Simulation summary

## the aqueous cleavage of the Si-O bond of Si(OH)3-OAl(OH)3⁻ (a cluster model of a silicate of Al) by acid hydrolysis with H3O⁺, 3 further explicit waters, etchant at 1 mol/L, associative path
r2SCAN-D4/SMD//B3LYP-D4 results
remark: this method missed its lab check; includes the metal's uptake of water; the metal may hold too few waters; forms with a further bridge, which can be much lower, were left out
free energy of the adduct intermediate relative to the isolated reactants at 25 °C: 40.9 kJ mol⁻¹
Gibbs free energy of TS2 (Si–O bond cleavage with 2 H transfers) relative to the separated reactants at 25 °C: 49.1 kJ mol⁻¹
G_rel of the product complex (25 °C, reference: infinitely separated reactants): -6.8 kJ mol⁻¹

## the aqueous cleavage of the Si-O bond of Si(OSiH3)2(CH3)-OSiH3 (a cluster model of a low-k organosilicate) by H2F3⁻, 3 further explicit waters, etchant at 1 mol/L, associative path
ωB97M-V/C-PCM//B3LYP-D4 results
remark: this method missed its lab check
free energy of the adduct intermediate relative to the isolated reactants at 25 °C: 63.1 kJ mol⁻¹

## Y-O bond breaking by HF(aq) in Y2O3 modeled as an YF2(H2O)-OY(OH)2(H2O) cluster, explicit solvation by 3 further H2O, 1 mol dm⁻³ etchant, mechanism in which the metal first coordinates the new ligand
PBE0-D3(BJ)/SMD//B3LYP-D4 results
remark: this method missed its lab check; includes the metal's uptake of water; the metal may hold too few waters; forms with a further bridge, which can be much lower, were left out
Gibbs free energy change from the separated reactants to the bond-intact intermediate bearing a new non-water ligand on the metal center at 25 °C: -102.3 kJ mol⁻¹
G(TS2) − G(separated reactants) for the Y–O bond-breaking step at 25 °C: -77.8 kJ mol⁻¹

## Si–Si bond breaking by F⁻ attack on SiH2(SiH3)-SiH3 in water (cluster model for Si), no additional explicit H2O molecules, 1 mol/L etchant, associative route
ωB97M-V/C-PCM//B3LYP-D4 results
remark: this method missed its lab check; with so few waters the separated reactants lie too high, so the etchant seems too reactive
free energy of the adduct intermediate relative to the isolated reactants at 25 °C: -28.7 kJ mol⁻¹
G_rel of the product complex (25 °C, reference: infinitely separated reactants): 14.7 kJ mol⁻¹

## reaction in which Br2 in water oxidizes the germanium–selenium bond of the GeSe model cluster GeH2(OH)-SeGeH3, reactants plus 3 explicit H2O, etchant conc. 1 M, multistep oxidative route
ωB97M-V/C-PCM//B3LYP-D4 results
remark: this method missed its lab check
free energy ΔG_int at 25 °C of the reaction intermediate prior to bond scission relative to the free reactants: 17.2 kJ mol⁻¹
G_rel of the product complex (25 °C, reference: infinitely separated reactants): -70.5 kJ mol⁻¹

## the aqueous cleavage of the Ga-As bond of Ga(OH)2(H2O)-AsH2 (a cluster model of GaAs) by water, 4 further explicit waters, in pure water, hydrolysis
ωB97M-V/C-PCM//B3LYP-D4 results
remark: this method missed its lab check; includes the metal's uptake of water; the metal may hold too few waters
Gibbs energy of the reaction intermediate referenced to the infinitely separated reactants (bond still intact, nothing newly coordinated to the metal except water, 25 °C): 16.9 kJ mol⁻¹

## HF-induced Hf–N bond rupture in the oxidized hafnium nitride surface model Hf(OH)3-NHHf(OH)3 under aqueous conditions, explicit solvation by 3 further H2O, 1 mol dm⁻³ etchant, mechanism in which the metal first coordinates the new ligand
ωB97M-V/C-PCM//B3LYP-D4 results
remark: this method missed its lab check; includes the metal's uptake of water; the metal may hold too few waters; forms with a further bridge, which can be much lower, were left out
Gibbs free energy change from the separated reactants to the bond-intact intermediate bearing a new non-water ligand on the metal center at 25 °C: -265.1 kJ mol⁻¹

## reaction of aqueous OH⁻ and N(CH3)4⁺ with Si(SiH3)2F-H that breaks its Si-H bond (a cluster representing silicon), 1 M pre-complexed etchant, +3 explicit H2O, associative route
r2SCAN-D4/SMD//B3LYP-D4 results
remark: this method missed its lab check
free energy of the adduct intermediate relative to the isolated reactants at 25 °C: -20.6 kJ mol⁻¹
G(TS2) − G(separated reactants) for Si–H cleavage with 2 H transfers at 25 °C: 10.1 kJ mol⁻¹
G_rel of the product complex (25 °C, reference: infinitely separated reactants): -101.2 kJ mol⁻¹